{"formula": "Nb3WS8 (niobium tungsten sulfide)", "sg": "Cm", "case": "vanadium on the niobium site (site 2 of 3), substituted fraction x = 1/9", "xc": "rVV10", "remark": "doubtful", "total magnetic moment per cell [μB]": 4.537}
{"formula": "LaNiCu2", "sg": "R3m", "case": "(11-20) surface, 8.2 Å film", "xc": "LDA", "average DOS within approximately ±0.2 eV of the Fermi level [states/eV per atom]": 0.666}
{"formula": "ScZr7", "sg": "Immm", "case": "(100) surface, 7.8 Å film", "xc": "HSE06", "work function Φ [eV]": 3.13}
{"formula": "GeMo3Si5", "sg": "Imm2", "case": "(010) slab, slab thickness = 19.3 Å", "xc": "r2SCAN", "work function Φ [eV]": 4.76}
{"formula": "Pt5S5Se3Te2", "sg": "P3m1", "case": "I_Se (site 1 of 3), substituted fraction x = 1/9", "xc": "MS-PBEl", "remark": "doubtful: it includes the strain energy of another functional's geometry", "energy of substitution [eV]": 0.92}
{"formula": "ordered NbW0.25Mo0.75", "sg": "P4/mmm", "case": "Mn_Mo (site 1 of 2), substituted fraction x = 1/12", "xc": "r2SCAN", "lattice parameter a [Å]": 3.212, "lattice parameter c [Å]": 12.85, "doped-site bond distance d_avg, averaged over the 8 nearest neighbours [Å]": 2.750, "relative change in volume per atom [%]": -0.800}
{"formula": "intermetallic ScZr4In", "sg": "Cmmm", "case": "(010) slab, slab thickness = 7.1 Å", "xc": "HSE06", "calculated band gap [eV]": 0.00}
{"formula": "Sc4ZrN4", "sg": "I4/m", "xc": "HSE06", "average DOS within approximately ±0.4 eV of the Fermi level [states/eV per atom]": 0.280}
{"formula": "SrTiSb2 (strontium titanium antimonide)", "sg": "R-3m", "case": "(11-20) slab, slab thickness = 4.1 Å", "xc": "HSEsol", "remark": "doubtful: this k-mesh is coarse for a metal", "CBM depth below vacuum [eV]": 3.21}
{"formula": "As3GaIn3P", "sg": "P3m1", "case": "Te_As (next to 3 Ga and 1 In), substituted fraction x = 1/12", "xc": "PET-OMat-S (machine-learned potential)", "energy of substitution [eV]": -0.04}
{"formula": "intermetallic FeCoNi3", "sg": "R3m", "case": "(11-20) slab, slab thickness = 6.1 Å", "xc": "PBEsol", "average DOS within approximately ±0.2 eV of the Fermi level [states/eV per atom]": 1.125, "near-EF spin polarization [%]": -71.48, "largest single-site spin moment (m_max) [μB]": 2.969}
{"formula": "Ta4CrFe3", "sg": "P4/mmm", "xc": "PBEsol+DMFT", "largest screened d-shell local moment in the paramagnetic phase [μB]": 0.989, "highest instantaneous on-site magnetic moment of the d electrons [μB]": 1.899}
{"formula": "Nb7V", "sg": "I4/mmm", "case": "Zr substituting for V, 1 in 4", "xc": "HSE06", "energy of substitution [eV]": 0.30}
{"formula": "HgINO3", "sg": "Pnma", "case": "2D sheet, layer count 2", "xc": "rVV10", "cleavage energy [J m⁻²]": 0.29}
{"formula": "KHg2AlS4", "sg": "I222", "xc": "r2SCAN", "lattice parameter a [Å]": 6.452, "b-axis length [Å]": 7.591, "lattice parameter c [Å]": 8.540}
{"formula": "Hf2VSe3Te3", "sg": "Cm", "xc": "rVV10", "net magnetization [μB/atom]": 0.16}
{"formula": "PdTe (palladium telluride)", "case": "(11-20)-cut slab, thickness: approx. 10 Å", "xc": "PBEsol", "average DOS within approximately ±0.2 eV of the Fermi level [states/eV per atom]": 0.585}
{"formula": "TiNi4", "sg": "I4/m", "xc": "PBEsol", "average DOS within approximately ±0.2 eV of the Fermi level [states/eV per atom]": 1.288, "isotropic shear modulus μ (Hill approximation) [GPa]": 77.39, "Hill Young's modulus EH [GPa]": 207.2, "elastic stiffness c11 [GPa]": 305.2, "elastic stiffness c12 [GPa]": 153.2, "elastic stiffness c13 [GPa]": 183.2}
{"formula": "intermetallic Ca2Mg3Y", "sg": "P4/mmm", "xc": "PBEsol", "formation energy from the elements [eV per atom]": -0.09}
{"formula": "CeCo12B6 (cerium cobalt boride)", "sg": "R-3m", "case": "V_Co^0 (4-fold site), 38-atom host supercell, chemical potentials taken from the elemental phases", "xc": "PBEsol", "defect formation enthalpy ΔHf [eV]": 2.64}
{"formula": "LiOsF6 (lithium osmium fluoride)", "sg": "R-3", "xc": "r2SCAN+rVV10", "remark": "doubtful: it relaxed to a cell whose proportions differ from the given one's by over 8%", "largest single-site spin moment (m_max) [μB]": 1.672}
{"formula": "La2Pt4InSi3 (lanthanum platinum indium silicide)", "sg": "P-4m2", "case": "V_Pt^0 (site 2 of 3), 30-atom host supercell, chemical potentials taken from the elemental phases", "xc": "PBEsol", "defect formation enthalpy ΔHf [eV]": 2.00}
{"formula": "Li2MgZnN2 (lithium magnesium zinc nitride)", "sg": "R3m", "xc": "SCAN+rVV10", "effective mass of electrons [m0]": 0.21}
{"formula": "HfZr3Zn8", "sg": "P3m1", "case": "neutral Zr vacancy (next to 1 Hf, 12 Zn and 3 Zr), 36-atom cell", "xc": "r2SCAN+SOC", "average DOS within approximately ±0.4 eV of the Fermi level [states/eV per atom]": 0.805}
{"formula": "intermetallic Sc5Pd4Al", "case": "(101)-cut slab, slab thickness ca. 10 Å, Miller indices {510} referred to the underlying cubic lattice", "xc": "LDA", "work function Φ [eV]": 3.48}
{"formula": "BaMo3Te3 (barium molybdenum telluride)", "sg": "P63/m", "case": "(0001) slab, slab thickness = 4.6 Å", "xc": "HSE06", "ionisation energy [eV]": 5.02}
{"formula": "BaMnRhP2 (barium manganese rhodium phosphide)", "sg": "I-4m2", "case": "(100) slab, slab thickness = 3.9 Å", "xc": "PBEsol", "average DOS within approximately ±0.2 eV of the Fermi level [states/eV per atom]": 0.710, "near-EF spin polarization [%]": -24.44, "largest single-site spin moment (m_max) [μB]": 3.082}
{"formula": "Ba2MgAl2As4 (barium magnesium aluminum arsenide)", "sg": "C2/m", "case": "(010) slab, slab thickness = 4.0 Å", "xc": "r2SCAN", "ionisation energy [eV]": 3.72}
{"formula": "CoNiGe (cobalt nickel germanide)", "sg": "P-62m", "xc": "HSE06", "remark": "doubtful: it includes the strain energy of another functional's geometry", "formation energy from the elements [eV per atom]": 0.06}
{"formula": "intermetallic Ti5Sn3", "sg": "P63/mcm", "case": "Au_Sn, substituted fraction x = 1/12", "xc": "r2SCAN", "energy of substitution [eV]": 0.30}
{"formula": "Zr5Pb3Te", "sg": "P63/mcm", "case": "Hf substituting for Zr (8-fold site), 1 in 20", "xc": "PET-MAD-S 1.6 (machine-learned potential)", "energy of substitution [eV]": 0.44}
{"formula": "In7GaAs6Sb2", "sg": "Pm", "case": "neutral In vacancy (site 2 of 7), 32-atom cell", "xc": "HSE06", "remark": "doubtful: the moment doesn't fit the electron count, so bands are partly filled on this k-mesh", "calculated HOMO-LUMO gap [eV]": 0.000, "total magnetic moment per cell [μB]": 0.502, "largest single-site spin moment (m_max) [μB]": 0.122}